* SrAc2S2H4 (space group I4/mmm, tetragonal), (100) slab, 4.2 Å film: DFT-PBEsol ionization energy 3.91 eV
* SrMgAu2Ge2 (space group P-3m1, trigonal), (11-20) slab, 11.1 Å film: TM work function φ 3.86 eV
* VAl12 (space group Im-3), (001) surface, 11.3 Å film: hybrid DFT (HSE06) (remark: doubtful: the cells may be in different spin or electronic states, so their differences needn't come from the stated change) work function φ 4.12 eV
* CdCl2-type anhydrous magnesium chloride: DFT (LDA) (remark: doubtful: it relaxed to a cell whose proportions differ from the given one's by over 8%) orientationally averaged effective hole mass (harmonic average) 0.879 m_e
* CaPb4Se5 (space group I4/m, tetragonal): DFT-PBEsol cell volume per atom 27.9 Å³ per atom
* Y2LuScO6 (space group P-6m2, hexagonal), N atom occupying an O lattice site (N_O) (next to 3 Lu), 1 in 18: r²SCANh calculated occupied-unoccupied gap 2.418 eV, net spin magnetization integrated over the cell 1 μB, highest spin magnetic moment among all atomic sites 0.674 μB
* Fe6Ni8AlGa (space group Cmmm): DFT (r2SCAN) N(E) within ~0.4 eV of EF 0.599 states/eV per atom, near-EF spin polarization -47.89 %, GH 81.17 GPa, VRH-averaged elastic modulus E 212.5 GPa, highest spin magnetic moment among all atomic sites 3.044 μB, ΔE_mix vs. I4/mmm Fe3Ni4Ga and I4/mmm Fe3Ni4Al 0.740 meV atom⁻¹
* Ti2WIn (space group P4/mmm, tetragonal), neutral Ti on the In site (Ti_In), 32-atom cell: r²SCAN+SOC N(E) within ~0.4 eV of EF 0.757 states/eV per atom
* V5Se2S2 (space group C2/m), neutral S-on-Se antisite, 27-atom cell, from the pure elements: DFT-PBEsol defect formation energy -0.67 eV
* Sc3Ru4Si (space group P4/mmm, tetragonal): DFT-PBEsol N(E) within ~0.4 eV of EF 0.727 states/eV per atom
* ZrPd2Si2 (space group I4/mmm, tetragonal), As atom occupying a Si lattice site (As_Si), 1 in 10: DFT (r2SCAN) energy of substitution 0.57 eV
* Pb5SSe2Te2 (space group I4mm, tetragonal): PET-OMat-S (machine-learned potential) ΔEf -0.47 eV per atom
* ordered Mg0.5Zn0.5O (space group Pmmn, orthorhombic), (100) slab, 4.5 Å film: DFT (LDA) (remark: doubtful: it includes the strain energy of another functional's geometry) E_surf 2.59 J/m2
* ScAuIn (space group P-6m2, hexagonal), (11-20) slab, 11.6 Å film: r²SCAN+SOC (remark: doubtful: it includes the strain energy of another functional's geometry) E_surf 1.27 J/m2
* Mg4Ag3Ge (space group R-3m, rhombohedral): DFT-PBEsol cell volume per atom 18.0 Å³ per atom
* 3R-copper aluminum dioxide, Sc atom occupying a Cu lattice site (Sc_Cu), 1 in 16: DFT (r2SCAN) net spin magnetization integrated over the cell 0.000 μB, highest spin magnetic moment among all atomic sites 0.000 μB
* La3Cu8Zn (space group P3m1, trigonal), neutral vacancy on the La sublattice (V_La) (next to 12 Cu, 1 La and 3 Zn), 36-atom cell: HISS N(E) within ~0.4 eV of EF 0.410 states/eV per atom
* In3GaN4 (space group R-3m), (11-20) surface, 4.8 Å film: DFT (r2SCAN) E_surf 1.89 J/m2
* Ga2NP (space group Cm, monoclinic), Cd atom occupying a Ga lattice site (Cd_Ga) (site 1 of 6), 1 in 12: hybrid DFT (HSE06) calculated maximum bandgap in the neighbourhood of the Fermi energy 0.413 eV, calculated occupied-unoccupied gap 0.000 eV
* Hf4AlC2Te (space group P-6m2), (11-20) surface, 6.7 Å film: DFT-PBEsol E_surf 2.05 J/m2
* BaNiO3 (space group P63mc), (11-20) surface, 8.4 Å film: hybrid DFT (HSE06) calculated Eg^dir 2.551 eV
* Sb2AsSe2 (space group C2/m, monoclinic), two-dimensional crystal, 2 layers: HSE06+D3 cleavage energy Ecl 0.43 J/m2
* ordered Ge2.75Si0.25C (space group Pm, monoclinic), B atom occupying a C lattice site (B_C) (site 1 of 4), 1 in 8: DFT (r2SCAN) calculated occupied-unoccupied gap 0.000 eV
* MgY5Sc4 (space group P4/mmm, tetragonal), (110) slab, 7.3 Å film: DFT (r2SCAN) N(E) within ~0.2 eV of EF 2.034 states/eV per atom